Computed values

compound & symmetry & case & theory & result \\
\hline
InAl$_{5}$As$_{4}$P$_{2}$ & P3m1 & at 2 GPa & GFN1-xTB (tight binding) & atomic volume 21.6 Å³ per atom \\
Ba2IrO4 & I4/mmm & on the lattice of Sr2IrO4 & SevenNet-l3i5 (machine-learned potential) & elastic constant C$_{44}$ 23.92 GPa; Poisson's ratio (Voigt–Reuss–Hill average) 0.372; longitudinal sound velocity v$_{l}$ (polycrystalline) 5.396 km/s; polycrystalline transverse sound velocity 2.439 km/s; Debye temperature derived from elastic moduli 337.7 K \\